Crystal  Space group  Case  Theory  Electronic permittivity with the gap widened to HSE06's  Static permittivity with the gap widened to HSE06's
2H-SnS2  P-3m1, #164  carriers: electrons  PBEsol, with the gap widened to HSE06's  7.1  13.7
zinc-blende BP  F-43m, #216  carriers: both  PBEsol, with the gap widened to HSE06's  8.3  8.4
MgZn3Se4  I-42m, #121  -  PBEsol, with the gap widened to HSE06's  5.6  8.6
LiAsO3  R3c  carriers: electrons  PBEsol, with the gap widened to HSE06's  4.2  17.5
SrZnOTe  P63mc, #186  carriers: holes  PBEsol, with the gap widened to HSE06's  5.5  12.0
HgBeTe2  I-42d, #122  carriers: holes  PBEsol, with the gap widened to HSE06's  9.1  13.1
ZnBe3Se4  I-42m, #121  carriers: holes  PBEsol, with the gap widened to HSE06's  5.7  8.0
chalcopyrite CuAlTe2  -  -  PBEsol, with the gap widened to HSE06's  8.2  9.5